Q: What does harmonic transition-state theory on r²SCAN+rVV10//rev-vdW-DF2 give for the reaction RhCl(PF3)2* → Rh(PF3)2* + Cl* on Rh(211) precovered with 7.9 O per nm² (1.78 nm² cell) (remark: the same calculation in rev-vdW-DF2 missed its lab check on clean surfaces' barriers; the barrier may be far too high, as the path may not begin at the reactant's lowest pose; the saddle has no imaginary mode on a rigid slab; the layer rearranges into a higher form than its reference, and a lower one may exist; the slab's lower magnetic state isn't used; may be too fast, as any rise to the separated fragments isn't counted)?
A: The log10(s_r) at 300 °C, with s_r the reactive sticking coefficient without blocking by the layer is 0.0.

Q: What does harmonic transition-state theory on RPBE//rev-vdW-DF2 give for the reaction RuCp2* → Ru(Cp)* + (Cp)* on Ru(0001) precovered with 3.8 CO per nm² (1.59 nm² cell) (remark: any barrier to entering the layer is left out; the saddle is mainly another motion than the bond's breaking; may be too fast, as any rise to the separated fragments isn't counted)?
A: The log10(s_r) at 300 °C, with s_r the reactive sticking coefficient without blocking by the layer is -20.5.

Q: What does harmonic transition-state theory on RPBE//rev-vdW-DF2 give for the loss of one H atom from adsorbed CH₃CH₂I to the Mo(110) surface, leaving CH₂CH₂I* and H*, at an oxygen precoverage of 10.7 atoms per nm² (1.12 nm² cell) (remark: the layer has a lower arrangement that the search missed; the barrier may be too high, as the path starts above the reactants' lowest state; the layer rearranges into a higher form than its reference, and a lower one may exist; any barrier to entering the layer is left out; further bonds break past the saddle)?
A: The log10(s_r) at 300 °C, with s_r the reactive sticking coefficient without blocking by the layer is -15.5.

Q: What does harmonic transition-state theory on optB88-vdW//rev-vdW-DF2 give for the reaction Ir(CH2CHCHCH2)(Cp)* → Ir(cyclo[CCHCHCHCH])(CH2CHCHCH2)* + H* on Ir(211) precovered with 7.7 NH per nm² (1.82 nm² cell) (remark: the same calculation in rev-vdW-DF2 missed its lab check on clean surfaces' barriers; any barrier to entering the layer is left out; may be too fast, as any rise to the separated fragments isn't counted)?
A: The log10(s_r) at 300 °C, with s_r the reactive sticking coefficient without blocking by the layer is 0.0.

Q: What does harmonic transition-state theory on RPBE//rev-vdW-DF2 give for the reaction Ni(CH2CHCH2)(Cp)* → Ni(cyclo[CCHCHCHCH])(CH2CHCH2)* + H* on Ni-terminated δ-Ni2Si(100) (axes b < a < c) precovered with 22.9 Ni per nm² (1.05 nm² cell) (remark: the program warned about an electronic state; may be too fast, as any rise to the separated fragments isn't counted)?
A: The log10 of the reaction probability per gas-surface collision at 300 °C is 0.0.

Task: estimate the harmonic transition-state theory on RPBE//rev-vdW-DF2 result for the reaction Ti(N(CH3)2)2Cl2* → Ti(N(CH3)2)Cl2* + N(CH3)2* on Si-terminated C54-TiSi2(111) precovered with 7.3 CH3 per nm² (1.36 nm² cell) (remark: the layer has a lower arrangement that the search missed; the surface itself rearranges; counts from the reactant's rearranged layer; the top may be too high, as its layer is in a higher form than the reactant's; may include a further rebuilding of the surface; a lower path, on which other bonds change too, may exist; may be too fast, as any rise to the separated fragments isn't counted).
Answer: log10(s_r) at 300 °C, with s_r the reactive sticking coefficient without blocking by the layer -63.1

Q: What does harmonic transition-state theory on rev-vdW-DF2 give for the reaction NiCp(NO)* → Ni(cyclo[CCHCHCHCH])(NO)* + H* on Si-terminated NiSi2(111) precovered with 7.8 H per nm² (1.15 nm² cell) (remark: this method missed its lab check on clean surfaces' barriers; the surface itself rearranges; the layer rearranges into a higher form than its reference, and a lower one may exist; may be too fast, as any rise to the separated fragments isn't counted)?
A: The log10(s_r) at 300 °C, with s_r the reactive sticking coefficient without blocking by the layer is -12.2.

Q: What does harmonic transition-state theory on RPBE//rev-vdW-DF2 give for the loss of one Cl atom from adsorbed Al(C₂H₅)₂Cl to the Al/Rh-terminated RhAl(110) surface, leaving Al(C₂H₅)₂* and Cl*?
A: The log10 of the reaction probability per gas-surface collision at 300 °C is -2.1.

Q: What does harmonic transition-state theory on optB88-vdW//rev-vdW-DF2 give for the dissociation of SiH₂Cl₂* into SiH₂Cl* and Cl* on the Si-terminated (112) surface of tetragonal WSi₂ precovered with 8.0 Cl atoms/nm² (1.24 nm² cell) (remark: the same calculation in rev-vdW-DF2 missed its lab check on clean surfaces' barriers; the layer has a lower arrangement that the search missed; the barrier may be too high, as the path starts above the reactants' lowest state; the surface itself rearranges; counts from the reactant's rearranged layer; the top may be too high, as its layer is in a higher form than the reactant's; may include a further rebuilding of the surface)?
A: The log10(s_r) at 300 °C, with s_r the reactive sticking coefficient without blocking by the layer is -19.6.

Q: What does harmonic transition-state theory on rev-vdW-DF2 give for the reaction Ru(chd)(CO)3* → Ru(chd)(CO)2* + CO* on Al-terminated RuAl(100) precovered with 1.2 chd per nm² (1.61 nm² cell, chd: 1,3-cyclohexadiene) (remark: this method missed its lab check on clean surfaces' barriers; the saddle has no imaginary mode on a rigid slab; any barrier to entering the layer is left out; DFT didn't follow the whole path; may be too fast, as any rise to the separated fragments isn't counted)?
A: The log10(s_r) at 300 °C, with s_r the reactive sticking coefficient without blocking by the layer is -3.6.

Task: estimate the harmonic transition-state theory on RPBE//rev-vdW-DF2 result for NbI₅(ads) → NbI₄(ads) + I(ads) on NbSi₂(101̄2) (Si termination, Si precoverage 13.7 nm⁻²) (1.53 nm² cell) (remark: the layer has a lower arrangement that the search missed; the barrier may be too high, as the path starts above the reactants' lowest state; no saddle was found on the path; may be too fast, as any rise to the separated fragments isn't counted).
Answer: log10 of the reaction probability per gas-surface collision at 300 °C -2.7